At the r2SCAN+U level, Mn2CrTi3P6O24 [R3] shows a number of electrons in occupied 3d states per Mn atom of 5.1, a centre of gravity of the occupied Mn 3d states with respect to the top of the valence band of -4.01 eV, a number of electrons in occupied 3d states per Cr atom of 4.0, a centre of gravity of the occupied Cr 3d states with respect to the top of the valence band of -4.02 eV, a number of electrons in occupied 3d states per Ti atom of 1.9 and a centre of gravity of the occupied Ti 3d states with respect to the top of the valence band of -5.66 eV.
According to r2SCAN meta-GGA, ZrHfSc2 [Pmm2] has a resistivity–mean free path product along the worst axis of 18.6 ×10⁻¹⁶ Ω m².